Be2Hf [P6/mmm], +2.25% uniaxial strain along [11-20]
functional: HSE06
volume per atom: 13 Å^3/atom

BaIrGa2 [Cmmm]
functional: r2SCAN
ρ_calc: 8.359 g/cm3
cell parameter a: 4.408 Å
length of lattice vector b: 18.85 Å
unit cell dimension c: 4.486 Å
d_min(Ir–any atom): 2.528 Å

C6N4 [Pm-3m]
functional: PET-OMat-S+D3(BJ) (machine-learned potential)
Debye temperature derived from elastic moduli: 1736 K

As2Ga2Se3Te3 [P2/m], under uniaxial strain of +1% in the [010] direction
functional: HSE06
calculated band-gap energy: 0.0 eV